DFT results

Compound & System & Method & Remark & E$_{B}$(Zr 3d5/2) (adsorbate-free surface E$_{vac}$ = 0, calibrated to one experimental line) [eV] \\
\hline
ZrO$_{2}$($\bar{1}$11) (monoclinic, hydroxylated, bridging OH at 4.5 nm⁻²) & surface Zr atom (bonded to 6 O, and to Cl of the adsorbate; 1.6 Å below the adsorbate-free surface's top heavy atom) beside the adsorbed product of the step O-H* + SiH2Cl2 → O-SiH2Cl* + HCl, surface concentration Γ = 0.75 nm⁻² & HSE06 ΔSCF on r2SCAN+rVV10 geometries & its lab check passed, but had no case like this; its calibration, in a metal, may not carry over; the product may have lower forms; less sure for a transition metal in a compound & 186.13 \\